Computed values

1. Pd6GeSi2 (P-6), -1% uniaxial strain along [0001]: DFT-PBE average volume per atom 14.8 A^3/atom
2. PbSTe, isolated sheet, with the lattice vectors of SnSTe: hybrid DFT (HSE06) calculated band-gap energy 0.00 eV
3. CdClS2Sc (P2/m, #10): MACE-MPA-0 (machine-learned potential) average volume per atom 24.6 A^3/atom
4. MoSTe, isolated sheet: DFT-PBE (remark: doubtful) E_vac − E_CBM 3.37 eV
5. CaSn2ZnSe4 (P4mm): rev-vdW-DF2 formation energy -0.67 eV atom⁻¹
6. L13 CuPt3: DFT-PBEsol DOS within ~0.2 eV of EF 0.820 states/eV per atom
7. NbO6PbSr2 (Fm-3m, #225): DFT (r2SCAN) calculated density 6.303 g/cm³, avg. NN distance rNN 2.202 angstrom, lattice parameter along the a axis 8.444 angstrom, mean distance between the niobium site and the 6 closest atoms 1.970 angstrom
8. AlGaO6Sc2 (P-6m2, #187), at p = 4 GPa: RPBE average electron effective mass 0.59 mₑ